DFT results

Task: estimate the r²SCAN+rVV10 with HSE06 band edges result for the 2D heterostructure MoₓW₁₋ₓSe₂ (x = 0.75)/PtSeS (remark: this method failed a lab check: barrier for holes).
Answer: hole barrier from the bottom layer into the top layer -1.09 eV

Q: What does r²SCAN+rVV10 with HSE06 band edges give for MoSeTe on ZrSeS (remark: unreliable, as it has next to no gap; this method failed a lab check: barrier for holes)?
A: The hole barrier from the bottom layer into the top layer is -1.10 eV.

Task: estimate the r²SCAN+rVV10 with HSE06 band edges result for the 2D heterostructure TeO₂/SnSe₂ (remark: this method failed a lab check: barrier for holes).
Answer: hole barrier from the bottom layer into the top layer 0.131 eV

Q: What does r²SCAN+rVV10 with HSE06 band edges give for the 2D heterostructure PtTeS/WSeTe (remark: unreliable, as it has next to no gap; this method failed a lab check: barrier for holes)?
A: The hole barrier from the bottom layer into the top layer is 1.32 eV.

Q: What does r²SCAN+rVV10 with HSE06 band edges give for the 2D heterostructure MoS₂/MoₓW₁₋ₓSe₂ (x = 0.75) (remark: this method failed a lab check: barrier for holes)?
A: The hole barrier from the bottom layer into the top layer is 0.705 eV.

Task: estimate the r²SCAN+rVV10 with HSE06 band edges result for the 2D heterostructure MoₓW₁₋ₓSe₂ (x = 0.25)/WSi₂N₄ (remark: this method failed a lab check: barrier for holes).
Answer: hole barrier from the bottom layer into the top layer -0.373 eV

Task: estimate the r²SCAN+rVV10 with HSE06 band edges result for the 2D heterostructure WSi₂N₄/SiH (remark: this method failed a lab check: barrier for holes).
Answer: hole barrier from the bottom layer into the top layer 0.119 eV

Task: estimate the r²SCAN+rVV10 with HSE06 band edges result for the 2D heterostructure MoTeS/MoₓW₁₋ₓS₂ (x = 0.5) (remark: this method failed a lab check: barrier for holes).
Answer: hole barrier from the bottom layer into the top layer 0.141 eV